[the study of a defect (r2SCAN+rVV10, against HSE06's band edges, with one trapped carrier's self-interaction removed)] ordered Mg₀.₅Zn₀.₅Te (No. 115), Li_Mg: impurity formation energy for a Fermi level at the center of the band gap = 0.06 eV
[the study of a defect (r2SCAN, against HSE06's band edges, with one trapped carrier's self-interaction removed)] thulium(III) sulfide (No. 11), Ca_Tm: impurity formation energy for a Fermi level at the center of the band gap = 0.29 eV
[the study of a defect (r2SCAN, against HSE06's band edges)] 2H-silicon carbide (No. 186), B_Si: impurity formation energy for a Fermi level at the center of the band gap = 1.35 eV